DFT results

Compound; Case; Functional; Remark; Result
slab model of the orthorhombic Pca21 Hf0.5Zr0.5O2 (101) surface (free-standing, 8 cation layers); polar axis c, Hf and Zr in alternate planes, at +3% biaxial strain, with 1 × (OH⁻ added on the positive face and H⁺ added on the negative face) per 39 Å² cell; r²SCAN+rVV10; "the same calculation in HSE06 missed its lab check; sensitive to the arrangement of H; the k-mesh can miss a band edge"; "ionization energy from the bulk VBM at the positive polar surface 7.48 eV; depth of the bulk valence band maximum below the vacuum level of the negative polar face 5.82 eV"
a free-standing (100) film of 6 cation layers cut from antipolar orthorhombic (Pbca) HfO2; indexed on a 10.0 × 5.2 × 5.0 Å cell, at -3% biaxial strain, bare; HSE06 on r²SCAN+rVV10 geometries; "not checked against measurements; it may have no barrier to the lower form; only metastable; the k-mesh can miss a band edge"; "ionization energy averaged over both surfaces 8.50 eV; χ (mean of both faces) 3.21 eV; calculated band gap (counting any surface states) 5.29 eV"
free-standing (001) slab of monoclinic (P21/c) ZrO2 with 6 cation layers; 1 H2O adsorbed on each surface per 27 Å² cell; one-shot HSE06 on r²SCAN+rVV10 orbitals and geometries; "not checked against measurements; sensitive to the arrangement of H; the k-mesh can miss a band edge"; "ionization energy averaged over both surfaces 7.84 eV; χ (mean of both faces) 2.40 eV; calculated band gap (counting any surface states) 5.44 eV"